Computed values

Compound, Symmetry, Case, Theory, DOS within ~0.4 eV of E_F [states/eV per atom]
SrCaNiZn, R3m, "neutral antisite Zn on the Ni sublattice, periodic cell with 28 atoms", r²SCAN, 0.673
Ba6NO3F2, C2/m, "neutral Ba monovacancy (site 2 of 2), periodic cell with 36 atoms", GGA-PBEsol, 0.137